First-principles data

According to DFT (r2SCAN), an O vacancy with 2 N in place of 2 O beside it near the interface of amorphous HfO2 on amorphous In2O3 (2.4 Å into the amorphous In2O3 from interface 1) (remark: one site in one model; a metastable level in HSE06; the glass itself may hold the carrier; includes a wider rearrangement of the stack; the same calculation in HSE06 missed its lab check) has an ε(+1/0) − E_VBM, a-In₂O₃ of 0.80 eV.